HSE03 predicts that the (100) surface of Ge3Si in P-4m2 (13.9 Å film, hydrogen-capped) has a calculated lowest direct bandgap of 1.329 eV.
DFT (r2SCAN) gives a neutral O interstitial in α-GeTe in R3m (32-atom cell, Ge-rich) (remark: doubtful: it includes the strain energy of another functional's geometry) a formation energy E_f of -0.71 eV.
DFT (LDA) predicts that a (110) slab of Fe₂CoNi in P4/mmm (8.1 Å thick film) (remark: doubtful: the cells may differ in a second way, such as a distortion that only some of them made, so their differences needn't come from the stated change) has a net spin moment of 1.90 μB per atom.
DFT (r2SCAN) predicts that a (110) slab of β-cristobalite SiO₂ in I4̄2d (7.1 Å thick film) has a surface energy per unit area of 2.19 J/m². Experiment gives SiO2 (amorphous) a mean surface energy of 0.259 J/m² (296 K, surface in air, HF solution calorimetry).
DFT (r2SCAN) predicts that Fe(Ga) (site 1 of 3) in Ga₅AlN₆ in R3 (20% Fe-doped) has an a of 5.513 angstrom, a c-axis lattice parameter of 15.48 angstrom, an avg. dopant–NN distance (4 neighbors) of 1.973 angstrom and a relative variation of the volume per atom of 0.559 %.
DFT-PBEsol predicts that a (110) film of CrCo (approx. thickness: 9 Å, orientation: {100} (parent cubic basis), substitution: Nb for outermost Cr) has a calculated energy band gap of 0.00 eV.
DFT-PBE predicts that Al(Si) (site 1 of 4) in SnSi₂C₃ in Cm (site fraction 1/8) has an energy of substitution of 0.98 eV.
DFT-PBE gives ordered W₀.₅Mo₀.₅ in Cmmm an electronic density of states near the Fermi level (within about 0.2 eV) of 0.523 states/eV per atom and a mean Fermi velocity ⟨vF⟩ of 8.018 10⁵ m/s.
PET-OMat-S (machine-learned potential) gives WCrP2 in P3m1 a volume per atom of 13.6 Å³/atom.
DFT-PBE gives a neutral Fe vacancy (next to 6 Co and 2 Fe) in CoFe in C2/m (24-atom cell) an electronic density of states near the Fermi level (within about 0.4 eV) of 0.812 states/eV per atom, a spin polarization ratio near the Fermi energy of -54.93 %, a total spin magnetic moment of the cell of 49.83 μ_B and a maximum site-projected spin moment of 2.706 μ_B.
DFT (LDA) predicts that ScZnAlO₄ in R3m has a calculated lowest direct bandgap of 3.329 eV.
DFT-PBE predicts that the (001) surface of Ni2GeSi in P21/m (5.8 Å film) has a surface energy per unit area of 1.31 J/m².
DFT-PBE gives Y₃BiO₄Se₂ in Amm2 a mh* (harmonic average over directions) of 0.668 mₑ.
DFT (r2SCAN) gives ordered PbS₀.₅Se₀.₅ in Cm (remark: doubtful) a mh* (harmonic average over directions) of 0.389 mₑ.
DFT (LDA) predicts that a (112̄0) slab of Ca₂SbCl in P3m1 (9.2 Å thick film) has an electron affinity χ of 3.05 eV.
DFT (r2SCAN) predicts that a (112̄0) slab of θ-TaN in P6̄m2 (8.9 Å thick film) has an electronic density of states near the Fermi level (within about 0.2 eV) of 0.479 states/eV per atom.
MACE-MPA-0 (machine-learned potential) predicts that a (001) slab of Hf₂ZrC₃ in Immm (9.8 Å thick film) has a surface energy per unit area of 3.26 J/m².
rVV10 predicts that WTi₃Se₅S₃ in P3m1 has a calculated density of 5.331 g/cc, a mean distance to the closest neighbouring atom of 2.535 angstrom, an a of 3.419 angstrom, a c-axis lattice parameter of 25.18 angstrom and an average bond length from S to its 3 closest atoms of 2.477 angstrom.
DFT-PBE gives Bi(Se) (next to 1 Sn and 2 Ti) in a sheet of TiSnSe₄ (6.25% Bi-doped) (remark: doubtful) a work function φ of 5.17 eV.
DFT-PBE gives a sheet of ordered InBr₀.₂₅Cl₀.₇₅ (remark: doubtful) an electron affinity χ of 2.49 eV.
DFT-PBE gives K(Ba) in Ba₂NbTiO₆ in P4/mmm (site fraction 1/6) (remark: doubtful) an energy of substitution of 1.52 eV.
DFT-PBE gives neutral Oᵢ in AlInO₃ in R3c (40-atom supercell) a calculated largest gap near EF of 2.063 eV and a calculated energy gap between occupied and unoccupied states of 2.063 eV.
DFT-PBE predicts that Sn(Ga) (site 2 of 2) in InGaAlAs₃ in Cm (site fraction 1/6) (remark: doubtful: it includes the strain energy of another functional's geometry) has an energy of substitution of 1.17 eV.
DFT-PBE gives ZrHf3O8 in Pmmm a calculated largest gap near EF of 3.696 eV and a calculated energy gap between occupied and unoccupied states of 3.696 eV.